DFT results

When a neutral Ir vacancy (site 2 of 3) in monoclinic Ir₃Rh (No. 12) (supercell size: 32 atoms, chemical potential limit: Ir-rich) is calculated with r2SCAN, the formation energy is 1.69 eV.
When orthorhombic ordered Sn₀.₂₅Si₀.₂₅Ge₀.₅ (No. 26) is calculated with HSE06, the computed widest gap near the Fermi level is 0.363 eV and the computed gap between filled and empty levels is 0.363 eV.
We ran r2SCAN on monoclinic In₂GaTe₂Se (No. 5) and found that its density of states within about 0.4 eV of the Fermi level is 0.376 states/eV per atom.
When a (010)-oriented orthorhombic TiTa₂Mo surface (No. 71) (film 4.6 angstroms in thickness) is calculated with HISS+SOC (remark: doubtful: it includes the strain energy of another functional's geometry), the surface energy is 2.71 J/m2.